Calculations on an O atom (bonded to 1 In and 2 Ga at 1.84 to 2.08 Å) in In-Ga-Zn oxide (amorphous, 4:1:1 metal atomic ratio) (pristine, quenched model 5) with LAK on r2SCAN geometries (remark: such values missed their lab check; a learned potential made the glass) yield a quadrupole coupling C_Q of ¹⁷O of 4.08 MHz.

With ωB97X-D3(BJ), we obtain for an intermediate of the gas-phase ligand exchange Ru(CH3)Cp(CO)2 + Al(CH3)3 → Ru(CH3)2(CO)2 + Al(CH3)2Cp (singlet, with both the old and the new bonds) a Ru-C distance (bond that the reaction breaks) of 2.53 Å, a Ru-C Mayer bond order (bond that the reaction breaks) of 0.56, a Al-C distance (bond that the reaction breaks) of 2.05 Å, a Al-C Mayer bond order (bond that the reaction breaks) of 0.70, a Ru-C distance (bond that the reaction forms) of 2.33 Å and a Ru-C Mayer bond order (bond that the reaction forms) of 0.41.

With r²SCAN, we obtain for an In atom (bonded to 5 O; 3.33 Å from the defect) at interstitial H (charge +1; as a hydroxyl; nearest metals In at 2.5 Å, In at 2.6 Å, Ga at 2.6 Å, In at 3.0 Å and In at 3.3 Å) in amorphous indium gallium oxide with an atomic In:Ga ratio of 2:1 (remark: not checked against measurements; a learned potential made the glass; without the cell's charged background, about 0.2 eV higher per unit of positive charge; with the core hole its sign may differ) an initial-state In 1s binding-energy shift (relative to its element's mean in the defect-free film) of 0.20 eV and an initial-state In 1s binding-energy shift (relative to the same atom without the defect) of 0.07 eV.

Calculations on randomly placed Ru atoms on Al sites in Ru2Al3 [I4/mmm] (3.0 per 100 lattice sites, or 5% of the Al sites, begun with parallel moments, atoms at rest, averaged over directions, two spin channels in parallel) with r2SCAN + Kubo-Greenwood on PBEsol geometries (remark: over 15% unsure, as the sampled cells differ; spin mixing could raise it; some moments ended antiparallel, which may not be the lowest order; this functional tends to overestimate metals' moments; relaxed without spin) yield a residual resistivity of 114 μΩ cm and a residual resistivity per defect concentration of 38 μΩ cm per % of sites.

With HSE06-D3(BJ)//r2SCAN+rVV10, we obtain for the reaction NH3(g) + CH3* → NH2* + CH4(g) (exchange with a surface group; the molecule's H atom bonds to the surface group's C atom, and the rest of the molecule stays on the surface) at a surface Ga atom on otherwise clean GaN(10-10), strained by +1.5% in its plane (a neighbouring N bears H, 1.35 nm² cell) (remark: not checked against measurements) an activation barrier (from the adsorbed state) of 1.66 eV, a transition-state energy (relative to the separated reactants) of 0.04 eV and a reverse barrier (from the adsorbed products) of 0.25 eV.

With r2SCAN + T-matrix and Boltzmann transport, we obtain for interstitial copper (Cu(i)) in GaSb (N_defect = 1e20 cm^-3, charge state +1, free-carrier scattering omitted) (remark: this method missed its lab check on dopants that give free carriers; the defect's scattering is probably a little low) a mean phonon-defect scattering rate from the force-constant change alone (0.5 THz) of 0.013 ns⁻¹, a mean phonon-defect scattering rate from the force-constant change alone (1 THz) of 0.45 ns⁻¹, a mean phonon-defect scattering rate from the force-constant change alone (1.5 THz) of 15 ns⁻¹, a mean phonon-defect scattering rate from the force-constant change alone (2 THz) of 25 ns⁻¹ and a mean phonon-defect scattering rate from the force-constant change alone (3 THz) of 13 ns⁻¹.

Calculations on Zn on Ga's site next to Zr on Ga's site in beta-Ga2O3 [C2/m] (charge +1, spin 1/2, on the Ga site with 4 O at a mean 1.84 Å and the Ga site with 6 O at a mean 2.00 Å, about C1 symmetry, nucleus: Zr with 6 O at 1.97 to 2.21 Å, part of the defect, 4.67 Å from the atom with the most spin) with HSE06 (remark: the isotropic part is numerically unsure by about 3 MHz; the isotropic part lacks core polarization) yield a principal ⁹¹Zr hyperfine value (smallest in size) of 0.11 MHz, a principal ⁹¹Zr hyperfine value (middle in size) of 0.18 MHz and a principal ⁹¹Zr hyperfine value (largest in size) of -0.20 MHz.

Calculations on AlH(CH3)Cl(ads) → Al(CH3)Cl(ads) + H(ads) on Al-terminated Ni2Al3(10-11) with rev-vdW-DF2 (remark: this method puts whole depositions too far uphill) yield a reaction energy (each species adsorbed separately) of 0.25 eV.

With r2SCAN-D4//ωB97X-D3(BJ), we obtain for an intermediate of the gas-phase ligand exchange Ti(N(CH3)2)2Cl2 + AlH3 → TiH(N(CH3)2)2Cl + AlH2Cl (S = 0, new bonds formed and old bonds not yet broken) (remark: not checked against measurements) an enthalpy at 298 K relative to the separated reactants of -95.9 kJ/mol.

With HISS, we obtain for a substitutional manganese impurity at the aluminum site (MnAl) in AlN (net magnetization 4 μB (q = 0), 5 μB (q = -1)) a mass-weighted displacement ΔQ between the charge states (0/-1) of 1.19 amu^½ Å and a largest displacement of an atom between the charge states (0/-1) of 0.20 Å.

With binary-encounter-Bethe (BEB) theory on G0W0 levels//ωB97X-D3(BJ), we obtain for gaseous InCl2(NMe2) (name: dichloro(dimethylamido)indium) (remark: this method missed its lab check) a peak total electron-impact ionization cross section of 19.1 Å².

Calculations on an O atom (bonded to 4 In; 3.10 Å from the defect) at interstitial H (charge +1; as a hydroxyl; nearest metals Zn at 2.3 Å, In at 2.6 Å, In at 2.7 Å, In at 2.8 Å and In at 3.0 Å) in amorphous In-Zn oxide (In:Zn = 2:1) with LAK on r2SCAN geometries (remark: such values missed their lab check; a learned potential made the glass) yield a quadrupole coupling C_Q of ¹⁷O of -2.12 MHz.